DFT results

DFT-PBEsol run on Mg4NiCu2 [R-3m] finished: density of states within about 0.4 eV of the Fermi level = 0.391 states/eV per atom
optPBE-vdW run on Rh8ScSn15 [Imm2] finished: density of states within about 0.4 eV of the Fermi level = 0.412 states/eV per atom
SCAN run on PdGaO2 [P6_3/mmc], silicon substitutional on gallium (Si(Ga)), x_Si = 25% finished: density of states within about 0.4 eV of the Fermi level = 0.251 states/eV per atom
N12 run on HfZrNi3 [Cmc2_1] finished: density of states within about 0.4 eV of the Fermi level = 0.964 states/eV per atom, energy of mixing from Zr2Ni3 and Hf2Ni3 in the Cmce structure = 0.682 meV/atom